Calculated properties

* 3C-SiC(110)/ZrB12 interface: r²SCAN with HSE06 band edges (remark: this method failed its lab check) electron injection barrier 0.46 eV, hole injection barrier 1.77 eV
* PbHfO3/BaZrO3 heterojunction, pseudomorphic on LaInO3(001): a dielectric-dependent hybrid+SOC valence band offset of PbHfO3 with respect to BaZrO3 1.013 eV, computed energy gap of PbHfO3 3.333 eV, computed energy gap of BaZrO3 5.265 eV
* P6/mmm VB2(10-12) on Pm-3m Ti3AlC(100): r²SCAN+rVV10 W_sep 4.67 J/m2, closest atomic contact across the interface 1.62 Å, contact potential across the interface -0.59 eV
* diamond(110)/Ta5As4 interface: r2SCAN interfacial energy 4.26 J/m2
* I41md NbP(101) on Immm Sr2PdO3(101): r²SCAN+rVV10 closest atomic contact across the interface 1.91 Å, interface dipole Δ 2.72 eV
* LiO(10-10) [P63/mmc]/ZnSe(110) [F-43m] stack: r²SCAN+rVV10 with HSE06 band edges valence band offset of LiO with respect to ZnSe 1.38 eV, conduction band offset of LiO with respect to ZnSe 3.40 eV
* Ta(110) [Im-3m]/TmTl(110) [Pm-3m]: r²SCAN+rVV10 W_sep 2.99 J/m2, closest atomic contact across the interface 2.97 Å, contact potential across the interface 1.15 eV
* Al0.3125Ga0.6875As0.3125P0.6875/GaAs1−xPx (x = 0.875) heterojunction, pseudomorphic on GaP(001): HSE06+SOC conduction band offset of GaAs0.125P0.875 with respect to Al0.3125Ga0.6875As0.3125P0.6875 0.168 eV, valence band offset of Al0.3125Ga0.6875As0.3125P0.6875 with respect to GaAs0.125P0.875 -0.029 eV, computed energy gap of Al0.3125Ga0.6875As0.3125P0.6875 1.956 eV, computed energy gap of GaAs0.125P0.875 2.095 eV
* P41212 MgAs4(100) on P21/c Ba2TiO4(10-1): r²SCAN+rVV10 with HSE06 band edges valence band offset of MgAs4 with respect to Ba2TiO4 2.59 eV, conduction band offset of MgAs4 with respect to Ba2TiO4 -1.77 eV
* BaHCl(101) [P4/nmm]/KTaO3(110) [Pm-3m] stack: r²SCAN+rVV10 with HSE06 band edges valence band offset of BaHCl with respect to KTaO3 0.85 eV, conduction band offset of BaHCl with respect to KTaO3 1.86 eV
* amorphous ZrO2 covered by crystalline TaTl: r²SCAN with HSE06 band edges (remark: a learned potential made the glass; doubtful) hole injection barrier 3.977 eV
* Al0.875Ga0.125Sb/Al0.5625Ga0.4375Sb on GaSb(110): HSE06+SOC conduction band offset of Al0.5625Ga0.4375Sb with respect to Al0.875Ga0.125Sb -0.047 eV, valence band offset of Al0.875Ga0.125Sb with respect to Al0.5625Ga0.4375Sb -0.133 eV, computed energy gap of Al0.875Ga0.125Sb 1.376 eV, computed energy gap of Al0.5625Ga0.4375Sb 1.196 eV
* MnAs(10-10) [P63/mmc]/MgSiAs2(100) [I-42d]: r²SCAN+rVV10 closest atomic contact across the interface 2.38 Å, interface dipole Δ 0.14 eV
* amorphous Ga0.7Zr0.3O1.65 on SiGe: dielectric-dependent PBE0 (remark: a learned potential made the glass; this method failed its lab check) computed Eg of the dielectric 5.301 eV
* Si(100)/PtSi interface, with Ca segregation: r²SCAN with HSE06 band edges (remark: this method failed its lab check) electron injection barrier 0.45 eV, hole injection barrier 0.67 eV
* In0.1875Al0.8125As0.125P0.875/AlxGa1−xAs (x = 0.4375) heterojunction, pseudomorphic on In0.5Ga0.5P(001): HSE06+SOC conduction band offset of Al0.4375Ga0.5625As with respect to In0.1875Al0.8125As0.125P0.875 0.459 eV, valence band offset of In0.1875Al0.8125As0.125P0.875 with respect to Al0.4375Ga0.5625As -0.551 eV, computed energy gap of In0.1875Al0.8125As0.125P0.875 1.995 eV, computed energy gap of Al0.4375Ga0.5625As 1.903 eV